Q: What does WC give for the (0 1 0) surface plane of AlGa₂AsSb₂ [Imm2] (4.2 Å film) (remark: doubtful: it includes the strain energy of another functional's geometry)?
A: The surface energy is 0.53 J/m2.

Q: What does rSCAN give for a (001) film of CsCl (about 11 Å thick)?
A: The electron affinity is 0.86 eV.

Q: What does PET-MAD-S 1.6 (machine-learned potential) give for the (001) surface of ThGe2 [Cmcm] (4.0 Å film)?
A: The surface energy is 0.97 J/m2.

Task: estimate the LDA result for Al_Ir in rutile-type iridium oxide (1 in 8).
Answer: density of states within about 0.4 eV of the Fermi level 0.447 states/eV per atom